DFT results

DFT-PBEsol run on CaLa₂RhO₆ [R3̄], -1.5% equibiaxial strain in (0001) finished: spin polarisation near the Fermi level = -83.75 %, largest spin moment on one atom = 0.539 μB, energy relative to the unstrained cell = 4.797 meV/atom, mean in-plane stress, positive in tension = -3.878 GPa
EV93 run on TiNbO₄ [I4̄m2] finished: spin polarisation near the Fermi level = 81.11 %, largest spin moment on one atom = 0.499 μB
DFT-PBEsol run on In₄MnPd₅ [P4/mmm], at the lattice parameters of Mg₄MnPd₅ finished: spin polarisation near the Fermi level = -12.88 %
DFT-PBEsol run on Zr₅Au₄Co [P4/mmm] finished: spin polarisation near the Fermi level = 1.97 %
DFT (LDA) run on Fe₂Pt [Fd3̄m], magnetic configuration: parallel (remark: doubtful) finished: spin polarisation near the Fermi level = 0.59 %
r²SCAN+rVV10 run on VSn₂S₃Te₂Se [Cm], at the lattice parameters of TaSn₂S₃Te₂Se finished: spin polarisation near the Fermi level = 36.01 %, largest spin moment on one atom = 1.419 μB
DFT-HSE06 run on UCuSb [P6₃/mmc] finished: spin polarisation near the Fermi level = 1.25 %, largest spin moment on one atom = 2.395 μB
HSE12 run on NbAlCo [P6₃/mmc], at the lattice parameters of NbRuCo finished: spin polarisation near the Fermi level = -35.45 %, largest spin moment on one atom = 1.836 μB
rev-vdW-DF2 run on Zr₃VS₃Se₅ [P3m1] finished: spin polarisation near the Fermi level = 4.13 %, largest spin moment on one atom = 1.203 μB
DFT-PBEsol run on FePt₆Ni [P4/mmm], +2% biaxial strain in (001), no Poisson relaxation (remark: doubtful) finished: spin polarisation near the Fermi level = -25.20 %
revTPSS run on NiAgB₂F₈ [P3̄m1] finished: spin polarisation near the Fermi level = -78.15 %, largest spin moment on one atom = 1.188 μB
r²SCAN-L run on V9O17 [P-1], +0.75% biaxial strain in the (001) plane finished: spin polarisation near the Fermi level = 98.01 %